Calculated properties

At the hybrid DFT (HSE06) level, interstitial H in a stack of monoclinic HfO2(010) between Mo(110) electrodes with 5.6 more O per nm² (inside the monoclinic HfO₂ film, 7.8 Å off the outer plane of electrode atoms at interface no. 1, 9.4×10¹³ defects per square centimeter) (remark: one site in one model; another charge is nearly as low) shows a defect charge state with E_F aligned to the electrode Fermi level of 1 e, a number of electrons transferred from the defect to the electrode (Bader) of 0.38, a shortest bond length of the H atom, to O of 0.980 Å and a Bader charge of the H atom of 0.61 e.